Simulation summary

magnesium- and tungsten-codoped wurtzite GaN, with 6.25% and 2.08% of cation sites occupied, respectively, zero stress, single Ga44Mg3WN48 SQS, homogeneous polarization switching via the nonpolar h-BN-like phase | HSE06 on r²SCAN+rVV10 geometries (remark: not checked against measurements) | polarisation switching barrier 415.6 meV per formula unit
diffusion of subsurface H toward the Ru(10-11) surface, H coverage 10.6 atoms/nm² (7 per cell), most weakly bound atom moving from its most stable subsurface site (depth ≤ 2.15 Å) to its most stable surface site, the rest staying adsorbed | r²SCAN+rVV10 on rescaled rev-vdW-DF2 geometries (remark: not checked against measurements; the saddle leads to a state with another adatom moved) | overall energy barrier without zero-point correction 0.24 eV
diffusion of the pair of substitutional Zn and a vacancy on Ni sites in bulk CsCl-type NiAl | RPBE (remark: not checked against measurements) | migration energy 2.41 eV
reaction RuCl2(CO)3* → RuCl(CO)3* + Cl* on Ru/Si-terminated CsCl-type RuSi(110) with 6.2 CH3 per nm² preadsorbed, surface cell area 0.97 nm² | harmonic transition-state theory on RPBE//rev-vdW-DF2 (remark: the barrier may be too high, as the path starts above the reactants' lowest state; the saddle has no imaginary mode on a rigid slab; the surface itself rearranges; the layer rearranges into a higher form than its reference, and a lower one may exist; may be too fast, as any rise to the separated fragments isn't counted) | common logarithm of the reaction probability per surface collision from the gas phase at 300 °C, layer blocking not included -30.0